r²SCAN run on Mg3Zn3PdO8 (space group R-3m) finished: magnetic moment per atom = 0.00 Bohr magnetons per atom